DFT results

With HSE06 on r2SCAN geometries, we obtain for nitrogen on the silicon site at the undissociated 60° dislocation in Si (Fd3̄m, #227) (Burgers vector 1/2⟨110⟩, line along ⟨110⟩, glide plane (111), core structure: glide set, with a 5/7 ring and its core atoms paired along the line, one defect per 15.4 Å of line) (remark: the same calculation in r2SCAN missed its lab check) a segregation energy to the dislocation with E_F at VBM + 0.23 eV, sign chosen so that positive means attraction of 2.02 eV and a segregation energy to the dislocation with E_F at VBM + 0.73 eV, sign chosen so that positive means attraction of 2.18 eV.

With r²SCAN, we obtain for interstitial C at the C-core Lomer dislocation of edge character in CSi (F4̄3m, #216) (Burgers vector 1/2⟨110⟩, line along ⟨110⟩, glide plane (001), core structure: 5/7 ring, one defect per 12.3 Å of line) (remark: this method missed its lab check in Si; may be much too strong, as the cell's other dislocations add to the shear; the crystal between the cell's cores is strongly sheared) a segregation energy to the dislocation for charge state +1, sign chosen so that positive means attraction of 2.73 eV, a segregation energy to the dislocation for charge state +2, sign chosen so that positive means attraction of 2.68 eV and a segregation energy to the dislocation for charge state 0, sign chosen so that positive means attraction of 3.20 eV.